Task: estimate the B2GP-PLYP-D3(BJ)//ωB97X-D3(BJ) result for gaseous VF (name: vanadium monofluoride) (remark: not checked against measurements).
Answer: vertical ionization energy 7.35 eV, adiabatic ionization energy 7.30 eV, vertical electron affinity 0.87 eV, adiabatic electron affinity 0.90 eV and anion vertical detachment energy 0.93 eV

Task: estimate the harmonic transition-state theory on RPBE//rev-vdW-DF2 result for the elementary step HCN* + * → CH* + N* on θ-CuAl2(001) with Al termination (remark: the surface itself rearranges).
Answer: log10 of the forward rate constant in s⁻¹ (200 °C) 2.9, log10 of the forward rate constant in s⁻¹ (300 °C) 4.7 and log10 of the forward rate constant in s⁻¹ (400 °C) 6.0

Task: estimate the r2SCAN+rVV10 result for the etch step (*O)SiF3 + CH3F(g) → *OCH3 + SiF4(g) (CH3F breaking the last Si-O back bond; once the site has reacted with 1 HF) on a-SiO2 with a surface fluorine concentration of 4.1 at./nm² (initial d(Si-F) = 1.56, 1.57, 1.57 Å and d(Si-O) = 1.61 Å at the reacting Si, 1.61 Å bond broken, cell area 1.45 nm²) (remark: not checked against measurements; one patch of a glass that a learned potential made; one site of one small amorphous model; the surface is metastable, as it has a lower form).
Answer: adsorption energy before reaction (negative if bound) -0.22 eV, reaction energy (from the separated reactants to the separated products) -0.05 eV, reaction energy (from the separated reactants to the separated products, at the best site found) -0.27 eV and reaction energy (from the separated reactants to the adsorbed products, before desorption) -0.46 eV

Q: What does r2SCAN-D4//ωB97X-D3(BJ) give for Ir(CO)⁻ formation from gaseous Ir(CO)(N2) by electron-induced dipolar dissociation with loss of N2⁺ (remark: not checked against measurements; includes a large, rough spin-orbit shift)?
A: The thermochemical threshold energy at 0 K is 15.58 eV.

Q: What does r2SCAN+rVV10 give for the reaction CF3COOH → O2CCF3* + H* on clean (111) surface of copper (slab cell with a surface area of 0.88 nm²) (remark: this method missed its lab check on barriers)?
A: The activation barrier (from the adsorbed state) is 0.50 eV and the transition-state energy (relative to the separated reactants) is -0.09 eV.

Task: estimate the r2SCAN with HSE06 band edges result for substitutional barium in germanium (Ge) (remark: an unsure finite-size correction; a charge may not be stable; not converged with the cell's size; spin-orbit coupling matters here, and is left out; this method missed its lab check).
Answer: transition level above valence band (-1/-2) 0.54 eV and transition level below conduction band (-1/-2) 0.22 eV

Q: What does B2GP-PLYP-D3(BJ)//ωB97X-D3(BJ) give for gaseous Co(C2Me2)(CO)(NO) (name: (2-butyne)(carbonyl)(nitrosyl)cobalt) (remark: not checked against measurements; the double hybrid and the other functionals disagree; spin-contaminated; an electronic state is unsure)?
A: The vertical electron affinity is -0.54 eV.

Q: What does optB88-vdW//rev-vdW-DF2 give for CH3NH(ads) → CH3N(ads) + H(ads) on the Ru(10-15) surface (remark: not checked against measurements)?
A: The reaction energy (each species adsorbed separately) is -0.17 eV.